First-principles data

titanium-doped Hf0.5Zr0.5O2 in the polar Pca2_1 phase, Ti on 6.25% of cation sites, (111) film at 0% biaxial strain, one quasi-random Hf15Zr15Ti2O64 cell | GGA-PBEsol (remark: not checked against measurements) | mean static k value at fixed strain 26.6 | film k value (static, out-of-plane, fixed strain) 26.3 | mean high-frequency relative permittivity 5.47 | κ along the long axis a (static, fixed strain) 23.1 | low-frequency dielectric constant along [010], clamped cell 29.5 | static relative permittivity ε_r along the polar c-axis at constant strain 27.2
a-HfO2 with a surface OH coverage of 6.7 per nm², reaction O-H* + Ru(EtCp)2 → O-Ru(EtCp)* + EtCpH (Ru(EtCp)2 = bis(ethylcyclopentadienyl)ruthenium) at a full inhibitor layer of acetylacetone (enol) (bound by Hacac + OH* → C5H7O2* + H2O; 3.3 per nm²), 1.19 nm² cell, gas at 10 Pa | transition-state theory on rev-vdW-DF2//r2SCAN+rVV10 (remark: not checked against measurements; a higher saddle may lie on the way; a surface atom is drawn up, over an unknown barrier; an unconfirmed saddle; one patch of a glass that a learned potential made; with estimated vibrations) | log k_b (base 10, backward reaction, s⁻¹) at 250 °C 9.4 | decadic logarithm of the reaction probability per incident molecule at 250 °C -39.7
gas-phase reaction ScCp3 → ScCp2 + Cp | r2SCAN+rVV10//PBE0-D3(BJ) (remark: not checked against measurements) | reaction enthalpy at 298 K 296.4 kJ mol⁻¹
aqueous cleavage of the Si-O bond of Si(OH)2-O in the ring Si(OH)2O(Si(OH)2O)3 (a cluster model of SiO2) by water, 3 further explicit waters, in pure water, associative path | PBE0-D3(BJ)/SMD//B3LYP-D4 (remark: this method missed its lab check) | Gibbs free energy of the product complex relative to the separated reactants at 25 °C -0.6 kJ mol⁻¹
Ga-doped m-Hf0.5Zr0.5O2 (P21/c), 12.5 cat% Ga, with 3.12% compensating O vacancies, clamped to the polar phase's (111) plane at 0% biaxial strain, in its own lowest orientation, one quasi-random Hf14Zr14Ga4O62 cell | HSE06 on r2SCAN+rVV10 geometries (remark: not checked against measurements; the monoclinic phase is strongly distorted) | calculated band-gap energy (counting any defect levels) 5.30 eV
InAs, Te_As, charge +1 | HSE06 | diagonal element of the isotropic on-site force-constant matrix of Te 6.8 eV/Å²
monoclinic (P21/c) Hf0.5Zr0.5O2 with Y on 12.5% of the cation sites and compensating vacancies on 3.12% of the O sites, stress-free, one quasi-random Hf14Zr14Y4O62 cell | HSE06 on r2SCAN+rVV10 geometries (remark: not checked against measurements) | highest occupied level relative to that of the polar Pca2_1 phase, aligned at the anions -0.03 eV | conduction band edge relative to that of the polar Pca21 phase, with levels aligned at the anions -0.18 eV
oxidative reaction of CH3C(O)OOH with the Ge–Ge linkage of GeHF2–GeH3 (a molecular model of germanium) in aqueous medium, 3 further explicit waters, etchant at 1 mol/L, multistep oxidation | ωB97M-V/C-PCM//B3LYP-D4 (remark: this method missed its lab check) | G(reactant complex) − G(separated reactants) at 25 °C 21.5 kJ mol⁻¹ | G_rel of the intermediate (adduct, 25 °C, separated reactants as reference) 45.8 kJ mol⁻¹ | Gibbs energy of the second transition state relative to the separated reactants (2 Ge-O bonds form, Ge-Ge breaks and O-O breaks, 25 °C) 126.8 kJ/mol | Gibbs free energy of the product complex relative to the separated reactants at 25 °C -364.9 kJ mol⁻¹
the gas-phase dissociative electron attachment e⁻ + Ti(GeH3)Cl3 → Ti(GeH3)Cl2 + Cl⁻ | B2GP-PLYP-D3(BJ)//ωB97X-D3(BJ) (remark: not checked against measurements) | 0 K thermochemical threshold energy 0.90 eV
amorphous In-Zn oxide (In:Zn = 2:1), In atom (bonded to 5 O; 3.90 Å from the defect) at interstitial H (charge -1; as H on metal; nearest metals Zn at 1.7 Å, In at 2.0 Å, Zn at 2.7 Å, In at 2.8 Å and In at 3.2 Å) | r²SCAN (remark: not checked against measurements; a learned potential made the glass; usually not the lowest form at this charge; without the cell's charged background, about 0.2 eV higher per unit of positive charge; with the core hole its sign may differ) | initial-state In 1s core-level shift (CLS) from the mean In binding energy in the defect-free film -0.23 eV | ΔE_B(In 1s, initial state) with respect to the same site in the defect-free cell -0.12 eV
amorphous oxide with a metal composition of In:Ga:Zn = 1:4:1, Ga atom (bonded to 4 O; 3.15 Å from the defect) at interstitial H (charge -1; as H on metal; nearest metals Ga at 1.6 Å, Ga at 2.9 Å, Ga at 3.1 Å, In at 3.2 Å and In at 3.2 Å) | HSE06 on r2SCAN geometries (remark: such values missed their lab check; a learned potential made the glass; usually not the lowest form at this charge; includes a lasting rearrangement of the glass) | NQCC C_Q for Ga-71 11.4 MHz
methylated amorphous SiO2 (a model of SiOCH), with 2.8 Si-CH3 and 1.4 OH per nm², reaction [C4H12NSi]* + Ru(chd)(CO)3 → [C4H12NSi]Ru(chd)(CO)2* + CO (Ru(chd)(CO)3 = tricarbonyl(1,3-cyclohexadiene)ruthenium) at a full inhibitor layer of bis(dimethylamino)dimethylsilane (bound by SiMe2(NMe2)2 + H* → SiC4H12N* + C2H7N; 0.7 per nm²), 1.45 nm² cell, gas at 10 Pa | transition-state theory on optB88-vdW//r2SCAN+rVV10 (remark: not checked against measurements; an unconfirmed saddle; one patch of a glass that a learned potential made; the slab may have a lower form; with estimated vibrations) | Arrhenius activation energy at 250 °C, relative to the adsorbed state 1.85 eV | log10 k_fwd (k_fwd in s⁻¹, adsorbed reactant) at 250 °C -5.1 | log k_b (base 10, backward reaction, s⁻¹) at 250 °C 7.1 | decadic logarithm of the reaction probability per incident molecule at 250 °C -16.2
Mo5Si3 in I4/mcm, (1 0 0) facet, outer planes as cut: Mo2/Si2/Mo2/Mo2Si2 at depths of 0.0/0.6/1.4/2.2 Å, axes: 9.7 × 9.7 × 4.9 Å | r2SCAN+rVV10//rev-vdW-DF2 (remark: not checked against measurements) | surface energy 3.22 J m-2
gas-phase dissociation ZrCl3(NHMe) → ZrCl2(NHMe) + Cl | B2GP-PLYP-D3(BJ)//ωB97X-D3(BJ) (remark: not checked against measurements) | bond dissociation energy D_0 5.05 eV
free pair of neutral nitrogen and cobalt atoms, lowest electronic state found, classical scattering by the repulsive part of the potential, Co striking N at rest, by laboratory energy | scalar-relativistic r2SCAN (remark: not checked against measurements) | nuclear stopping cross section at 521 eV 296 eV Å² | nuclear stopping cross section at 1562 eV 532 eV Å² | nuclear stopping cross section at 5207 eV 887 eV Å² | nuclear stopping cross section at 15622 eV 1120 eV Å²
am-Al2O3 with a surface F concentration of 7.2 at./nm², O atom (bonded to O and Al of the surface) of adsorbed atomic O, coverage 0.90 per nm² | HSE06 ΔSCF on r2SCAN+rVV10 geometries (remark: not checked against measurements; one small patch, and a learned potential made the glass; the surface is metastable, as it has a lower form; a bond of the surface opens; less sure, as electrons probably drifted into a level that the hole pulls down) | O 1s XPS peak shift in binding energy, referenced to O with 2 bonded H neighbours in H2O vapour -1.00 eV
reaction Ir(cod)* → Ir* + cod* on Si-terminated IrSi(011) (axes b < a < c), cod: 1,5-cyclooctadiene | harmonic transition-state theory on optB88-vdW//rev-vdW-DF2 (remark: the same calculation in rev-vdW-DF2 missed its lab check on barriers; only an estimate, as no saddle converged) | decadic logarithm of the forward rate coefficient in s⁻¹ at 200 °C -10.1 | decadic logarithm of the forward rate coefficient in s⁻¹ at 300 °C -5.8 | decadic logarithm of the forward rate coefficient in s⁻¹ at 400 °C -2.8 | 300 °C reverse rate constant per site at unit coverages, log10(k/s⁻¹) 7.7
amorphous oxide with a metal composition of In:Ga:Zn = 2:1:3, O vacancy (charge +1; the missing O was bonded to 2 In, 1 Ga and 1 Zn; nearest metals In at 1.9 Å, Zn at 2.2 Å, Ga at 2.3 Å, In at 2.8 Å and Zn at 3.7 Å) | HSE06 on r2SCAN geometries (remark: not checked against measurements; a learned potential made the glass; this form is never the stable one in HSE06) | standard deviation σ of the entire In, Ga and H hyperfine pattern in ESR 291.0 mT | standard deviation σ of the entire In, Ga and H hyperfine pattern in ESR after removing the nucleus with the largest contribution 16.9 mT | unpaired-spin participation ratio relative to the cell size (about 160 atoms) 0.047
Li2Tl in Cmcm, r2SCAN structure, axes a < c < b | HSE06 + Boltzmann transport with a constant mean free path (remark: the same calculation in r2SCAN missed its lab check) | Hall carrier concentration n_H at 295 K (from the magnitude of the mean R_H) 3.42 ×10²² cm⁻³ | Hall mobility at 295 K divided by the mean free path in nm 1.24 cm²/(V s)
F diffusion along the Σ3 (111)[1-10] symmetric tilt grain boundary in bcc Mo | RPBE (remark: the same calculation in r2SCAN missed its lab check) | E_seg relative to the most stable bulk Mo site (negative = bound) -2.07 eV
gas-phase dissociative ionization e⁻ + FeCpCl(CO)2 → FeCp(CO)2 + Cl⁺ + 2 e⁻ | r2SCAN-D4//ωB97X-D3(BJ) (remark: not checked against measurements) | 0 K thermochemical threshold energy 16.01 eV
Cu2Sb in P4/nmm, r2SCAN structure | HSE06 + Boltzmann transport with a constant mean free path (remark: the same calculation in r2SCAN missed its lab check) | Hall carrier concentration n_H at 295 K (from the magnitude of the mean R_H) 4.39 ×10²² cm⁻³ | Hall mobility at 295 K divided by the mean free path in nm 1.20 cm²/(V s)
the reaction Al(C2H5)(acac)* → Al(acac)* + C2H5* on Al/Ni-terminated NiAl(110), acac: acetylacetonate | RPBE//rev-vdW-DF2 (remark: this method puts whole depositions too far uphill) | surface reaction energy ΔE, each adsorbate in its own cell 0.46 eV
rocksalt-structured Al0.83Sc0.17N with substitutional Y at a cation fraction of 16.7%, stress-free, one quasi-random Al32Sc8Y8N48 cell | GGA-PBEsol (remark: the same calculation in r2SCAN+rVV10 missed its lab check) | relative energy with respect to the wurtzite phase 126.1 meV per formula unit